a free-standing (001) film of 6 cation layers cut from anatase (I41/amd) TiO2, at -2% biaxial strain, bare
functional: HSE06 on r²SCAN+rVV10 geometries
remark: not checked against measurements; these methods wrongly put other TiO2 phases below rutile
energy relative to the bulk rutile (P42/mnm) phase without strain: 213.2 meV per cation
energy of the equally strained crystal that it was cut from relative to the bulk rutile (P42/mnm) phase without strain: -77.6 meV per cation